First-principles data

| Formula | Symmetry | System | Method | Result |
|---|---|---|---|---|
| eulytite-type bismuth orthogermanate | - | substitutional Si impurity at the Ge site, sublattice concentration 1/6 | r²SCAN | lattice constant a 10.51 Å; mean distance from the doped site to its 4 nearest neighbours 1.637 Å; change in volume per atom -0.938 % |
| stannite Cu2HgGeS4 | I-42m | As substituting for Hg, 1 in 4 | r²SCAN | lattice constant a 5.573 Å; lattice constant c 10.27 Å; mean distance from the doped site to its 4 nearest neighbours 2.520 Å; change in volume per atom 0.159 % |
| ordered Ge2.5Si2.5C | #1 | - | r²SCAN | lattice constant a 3.641 Å; lattice constant b 6.430 Å; lattice constant c 9.718 Å |
| WC-type zirconium monotelluride | - | substitutional Sc impurity at the Zr site, sublattice concentration 1/18 | r²SCAN | lattice constant a 3.809 Å; lattice constant c 3.868 Å; mean distance from the doped site to its 6 nearest neighbours 2.922 Å; change in volume per atom 0.183 % |
| NbTe5 | #63 | - | r²SCAN+D3(BJ) | lattice constant a 3.809 Å; lattice constant b 14.40 Å; lattice constant c 13.88 Å |
| NbW3S7Se | #8 | substitutional Sb impurity at the S site (site 4 of 7), sublattice concentration 1/14 | r²SCAN+D3(BJ) | lattice constant a 26.07 Å; lattice constant b 3.229 Å; lattice constant c 5.569 Å; mean distance from the doped site to its 3 nearest neighbours 2.817 Å; change in volume per atom 2.911 % |
| wurtzite-stannite Cu2ZnGeS4 | Pmn21 | Sn substituting for Ge, 1 in 4 | r²SCAN | lattice constant a 7.462 Å; lattice constant b 6.516 Å; lattice constant c 6.204 Å; mean distance from the doped site to its 4 nearest neighbours 2.419 Å; change in volume per atom 1.753 % |
| Y3BiTe2 | C2/m | - | GGA-PBEsol | lattice constant a 7.498 Å; lattice constant b 12.99 Å; lattice constant c 4.348 Å |